First-principles data

Calculations on one CO molecule in borophosphosilicate glass (Si28B6P4O75, B:P:Si = 3:2:14) (at one cell's lowest site, centred 2.84 Å from the nearest atom of the undisturbed glass, closest contact O to O 2.89 Å) with PBE0-D3(BJ) on r2SCAN+rVV10 geometries (remark: not checked against measurements; the glass is a bond-switching model) yield an incorporation energy E_inc (free-gas reference, negative means bound) of -0.25 eV.
Calculations on Ag on N's site in TiN (space group Fm-3m) (rich limits set by the pure elements or spontaneous vacancies, ignoring other compounds) with RPBE on r2SCAN geometries (remark: not checked against measurements) yield an E_sol(Ag), Ti-rich, μ_Ag = E_bulk(Ag) of 5.82 eV and an E_sol(Ag), N-rich, μ_Ag = E_bulk(Ag) of 7.59 eV.
With HSE06 on r2SCAN geometries, we obtain for an extra La atom in amorphous sp²-bonded BN (charge +1, Fermi level at mid-gap, mean over cells' lowest sites) (remark: not checked against measurements; the glass is a bond-switching model; the glass settled further in some cells) a solution energy with a gas-phase La atom as reference of -7.13 eV.
Calculations on one HF molecule in phosphorus-doped oxide (PSG) with 1 P per 8 Si (Si32P4O74 cell) (at one cell's lowest site, centred 2.35 Å from the nearest atom of the undisturbed glass, closest contact H to O 1.47 Å) with PBE0-D3(BJ) on r2SCAN+rVV10 geometries (remark: not checked against measurements; the glass is a bond-switching model) yield an incorporation energy E_inc (free-gas reference, negative means bound) of -0.68 eV.
With PBEsol on r2SCAN geometries, we obtain for a substitutional Ni impurity at the Ta site (Ni_Ta) in TaSi2 (space group No. 180) (remark: not checked against measurements) a solution energy of Ni relative to bulk Ni and bulk Ta of 2.17 eV.
Calculations on a substitutional Ga impurity at the Si site (Ga_Si) in TiSi2 (space group No. 70) with PBEsol on r2SCAN geometries (remark: not checked against measurements) yield a solution energy of Ga relative to bulk Ga and bulk Si of 0.65 eV.
With r2SCAN, we obtain for the V_B–O complex in TiB2 (space group No. 191) (O next to 1 B, including the vacancy's formation, O taken from H2O with release of H2, removed B referred to the pure element) (remark: not checked against measurements) a solution energy without ZPE correction of 4.94 eV and a ZPE-corrected solution energy of 4.73 eV.
With PBEsol on r2SCAN geometries, we obtain for an extra W atom in amorphous Ni50Ta50 (relaxed from the largest voids, mean over sites) (remark: not checked against measurements; a learned potential made the glass) a formation energy with μ_W = E(bulk W) of 1.22 eV and a saddle-point solution energy of the lowest-barrier hop vs. bulk W of 2.67 eV.
Calculations on Cl bound to a monovacancy in W (space group No. 229) (Cl next to 9 W, including the vacancy's formation, Cl taken from HCl with release of H2) with PBEsol on rescaled r2SCAN geometries (remark: not checked against measurements) yield a solution energy without ZPE correction of 4.76 eV and an impurity solution energy after r2SCAN zero-point correction of 4.75 eV.
Calculations on a substitutional Ge impurity at the Ni site (Ge_Ni) in NiSi (space group No. 62) with r2SCAN (remark: not checked against measurements) yield a solution energy of Ge relative to bulk Ge and bulk Ni of 3.64 eV.
With r2SCAN+rVV10, we obtain for one Xe atom in porous organosilicate glass (SiCOH) with two methyl groups to three Si (modelled as Si27C18O45H54) (at one cell's lowest site, centred 3.01 Å from the nearest atom of the undisturbed glass, closest contact Xe to H 3.25 Å) (remark: not checked against measurements; the glass is a bond-switching model) an incorporation energy E_inc (free-gas reference, negative means bound) of -0.25 eV and a solution-energy zero-point correction ΔE_ZPE of 0.01 eV.
With r2SCAN, we obtain for a substitutional In impurity at the Ni site (In_Ni) in NiAl (space group No. 221) (rich limits set by the pure elements or spontaneous vacancies, ignoring other compounds) (remark: not checked against measurements) an E_sol(In), Ni-rich, μ_In = E_bulk(In) of 3.23 eV and an E_sol(In), Al-rich, μ_In = E_bulk(In) of 2.18 eV.
Calculations on one Xe atom in amorphous-phase SiO2 (at one cell's lowest site, centred 3.23 Å from the nearest atom of the undisturbed glass, closest contact Xe to O 3.31 Å) with r2SCAN on r2SCAN+rVV10 geometries (remark: not checked against measurements; a learned potential made the glass) yield an incorporation energy E_inc (free-gas reference, negative means bound) of 0.06 eV.
With r2SCAN+rVV10, we obtain for one CO molecule in SiOCN (amorphous, 11 at% H, model formula Si40O40N18C10H14) (at one cell's lowest site, centred 3.03 Å from the nearest atom of the undisturbed glass, closest contact O to H 2.67 Å) (remark: not checked against measurements; the glass is a bond-switching model; for the intact gas, which may also react with the glass) an incorporation energy E_inc (free-gas reference, negative means bound) of -0.35 eV and a solution-energy zero-point correction ΔE_ZPE of 0.02 eV.
With PBEsol on r2SCAN geometries, we obtain for W in an interstitial position (W_i) in TaC (space group No. 225) (remark: not checked against measurements) a heat of solution of W from bulk tungsten of 11.70 eV.
With optB86b-vdW on r2SCAN geometries, we obtain for Mo on Al's site in RuAl (space group Pm-3m) (remark: not checked against measurements) a solution energy of Mo relative to bulk Mo and bulk Al of 0.65 eV.